## rutile TiO2 with 5 Ti replaced by Ge in a supercell of 8 formula units, one quasi-random structure, cell and atomic positions fully optimized
HSE06 on r2SCAN+rVV10 geometries results
remark: not checked against measurements
energy with respect to 0.375 rutile TiO2 + 0.625 rutile GeO2: 74.2 meV per formula unit